Calculated properties

| crystal | system | method | remark | result |
|---|---|---|---|---|
| clean Cu(111) | reaction SiMe3(NHSiMe3) → hmds* + H* (by N-H scission; SiMe3(NHSiMe3) = hexamethyldisilazane), supercell area 0.88 nm², p_gas = 10 Pa | transition-state theory on rev-vdW-DF2//r2SCAN+rVV10 | this method missed its lab check on sticking probabilities; crowded by its periodic images; with estimated vibrations | log10(k/s⁻¹) from the adsorbed state at 250 °C -4.9 |
| Ta on Mo's site beside an adatom of H in free-standing monolayer 2H-MoTe2 | - | dielectric-dependent range-separated hybrid r2SCAN | the defect holds the carrier little better than the perfect sheet does; the same atoms are lower as another defect; a charge is only barely stable; such values missed their lab check | ε(0/-) − E_v 1.82 eV; E_c − ε(0/-) 0.09 eV; charge-state transition energy E(0/-1) on the absolute vacuum scale -3.58 eV |
| CH3Cl on the silicon-terminated IrSi(011) surface, Miller index referred to axes b < a < c | - | detailed balance with unit sticking on r2SCAN+rVV10//rev-vdW-DF2 | the same calculation in rev-vdW-DF2 missed its lab check on binding energies | log10 of the rate constant for desorption in s⁻¹ at 200 °C 9.0; log10 of the rate constant for desorption in s⁻¹ at 300 °C 10.0; log10 of the rate constant for desorption in s⁻¹ at 400 °C 10.6 |
| amorphous Ga-Zn mixed oxide with a molar Ga-to-Zn ratio of 2:1 | O vacancy (charge +1) | LAK on r2SCAN geometries | not checked against measurements; a learned potential made the glass; such forms are almost never the stable ones; some sites may ionize in a larger cell | average overall EPR linewidth (standard deviation) from In, Ga and H hyperfine interactions for 24 sites 82.4 mT; narrowest overall EPR linewidth (standard deviation) from In, Ga and H hyperfine interactions across 24 sites 25.6 mT; largest overall EPR linewidth (standard deviation) from In, Ga and H hyperfine interactions across 24 sites 137.2 mT; site-to-site variability (1σ) of the overall EPR envelope width, taken as a standard deviation, from In, Ga and H hyperfine structure (24 sites) 30.6 mT |
| product complex of the gas-phase ligand exchange NiCp2 + AlCl3 → NiCpCl + AlCpCl2 | triplet state | r2SCAN-D4//ωB97X-D3(BJ) | not checked against measurements | 298 K enthalpy referenced to the isolated reactants -52.7 kJ/mol |
| bare W(110) | reaction Ti(NMe2)4 → Ti(NMe2)3* + NMe2* (Ti(NMe2)4 = tetrakis(dimethylamido)titanium), 1.13 nm² cell | rev-vdW-DF2//r2SCAN+rVV10 | r2SCAN+rVV10 missed its lab check on barriers | energy barrier with respect to the adsorbed state 0.53 eV; TS energy relative to separated reactants -2.76 eV |
| hydroxylated α-Al2O3(0001), with 15.3 bridging OH per nm² | band of the O-H stretch of hydrogen-bonded OH bonded to two Al (7 modes per cell), 1.4 nm² cell | r2SCAN+rVV10 | such values missed their lab check in r2SCAN+rVV10 | intensity-weighted centroid of the harmonic frequencies 3577 cm^-1; harmonic frequency with H replaced by D 2604 cm^-1 |
| displacement of H2O from [Ti(H2O)6]³⁺ by NH3 to form [Ti(NH3)(H2O)5]³⁺ in aqueous solution | - | PBE0-D3(BJ)/SMD//B3LYP-D4 with no outer waters | the same calculation in ωB97M-V/SMD missed its lab check; the method's mean absolute error on like measurements is 8.8 log units | log₁₀ K_bind (25 °C) 5.2 |